Q: What does r2SCAN give for Ca2Pt9B5 in P-6m2?
A: The ρ_calc is 12.88 g/cc, the cohesive energy (E_coh) is 5.95 eV/atom and the total DOS at the Fermi energy is 0.355 per eV per atom.